First-principles data

Compound	Functional	Remark	Thermochemical threshold energy at 0 K [eV]
electron-attachment-induced cleavage of vapor-phase SiF(OH) into neutral Si(OH) and the atomic fluorine anion	B2GP-PLYP-D3(BJ)//ωB97X-D3(BJ)	not checked against measurements	3.12
gas-phase ion-pair dissociation e⁻ + HfOBr2 → HfBr2⁺ + O⁻ + e⁻	r2SCAN-D4//ωB97X-D3(BJ)	not checked against measurements	13.26
the gas-phase dissociative electron attachment e⁻ + YOCl → YCl⁻ + O	B2GP-PLYP-D3(BJ)//ωB97X-D3(BJ)	not checked against measurements	6.11
gas-phase dissociative ionization e⁻ + InMeF2 → InF2 + CH3⁺ + 2 e⁻	r2SCAN-D4//ωB97X-D3(BJ)	not checked against measurements	12.59
gas-phase dissociative ionization e⁻ + TaCl5(NMe3) → TaCl4(NMe3)⁺ + Cl + 2 e⁻	PBE0-D3(BJ)//ωB97X-D3(BJ)	not checked against measurements	9.98
gas-phase dissociative ionization e⁻ + ZnEt(NEtMe) → ZnEt + NEtMe⁺ (rearranged) + 2 e⁻	B2GP-PLYP-D3(BJ)//ωB97X-D3(BJ)	not checked against measurements	8.14
gas-phase dissociative ionization e⁻ + TiCpF → TiF + Cp⁺ + 2 e⁻	CCSD(T)//ωB97X-D3(BJ)	not checked against measurements	13.09
the gas-phase dissociative ionization e⁻ + W(CO)3 → W(CO)2 + CO⁺ + 2 e⁻	CCSD(T)//ωB97X-D3(BJ)	not checked against measurements	16.77
gas-phase ion-pair formation e⁻ + Zn(NHMe) → Zn⁺ + NHMe⁻ + e⁻	PBE0-D3(BJ)//ωB97X-D3(BJ)	not checked against measurements	9.68
gas-phase dissociative ionization e⁻ + Zn(MeCp)2 → Zn(MeCp) + MeCp⁺ + 2 e⁻	ωB97M-V//ωB97X-D3(BJ)	not checked against measurements; a ground state's spin is unsure	10.50
the gas-phase dissociative electron attachment e⁻ + Si(O)H → SiH⁻ + O	B2GP-PLYP-D3(BJ)//ωB97X-D3(BJ)	not checked against measurements	4.87
the gas-phase dissociative electron attachment e⁻ + SCl2 → SCl + Cl⁻	PBE0-D3(BJ)//ωB97X-D3(BJ)	not checked against measurements	-0.92